First-principles data

Sc6MoO12 (R-3); DD-r2SCANH; calculated bandgap 4.15 eV
C4H12Ag2N4O8Pt (P2_1/c), at a pressure of 1.5 GPa; TM; calculated bandgap 1.37 eV
Cd4PbS5 (R3m); evGW0@r2SCAN; calculated bandgap 2.27 eV
FePt5 (P4/mmm), spins up-up-down; DFT (PBEsol); calculated bandgap 0.00 eV
Y2SnC (P6_3/mmc); r2SCAN+rVV10; calculated bandgap 0.00 eV
HfTa5Si4 (P4/m); HSE06 hybrid DFT; calculated bandgap 0.00 eV
MgZn5S4Se2 (P3m1), at 2 GPa; DD-r2SCANH; calculated bandgap 3.30 eV
CO2 phase III, at a pressure of 8 GPa; HISS; calculated bandgap 9.11 eV
C4H9Sb7 (P2_1/m); DFT-LDA; calculated bandgap 0.00 eV
In7Bi2 (P-31m); HSE06 hybrid DFT; calculated bandgap 0.00 eV
AuPbSeF (P4/nmm), lattice parameters set to AgPbSeF values; HSE06 hybrid DFT; calculated bandgap 1.22 eV
C10H15N3O8 (P1), at a pressure of 2 GPa; HSE06+D3; calculated bandgap 5.72 eV
Bi3SbSe2Te4 (Pm), biaxially strained by -1% in the (010) plane; r2SCAN50; calculated bandgap 2.08 eV
HfZrVS6 (P312); sX-LDA; calculated bandgap 0.00 eV
Ti3InN (Pm-3m), -2.4% biaxial strain in the (111) plane; DFT-LDA; calculated bandgap 0.00 eV
CoGa2Al6 (P-62m); DFT (PBEsol); calculated bandgap 0.00 eV